(001)-oriented PbFCl-type NdSF surface, t_film = 13.6 Å
functional: DFT (PBEsol)
mean nearest-neighbor separation: 2.618 angstrom
extent of the slab's atomic coordinates along the surface normal: 11.73 angstrom
shortest interatomic distance d_min: 2.493 angstrom